Calculated properties

When intermetallic PrPd5Cu2 (space group #139) is calculated with phonons alone in r2SCAN, at 300 K, the mean free path of electrons at 300 K in r2SCAN is 19.0 nm.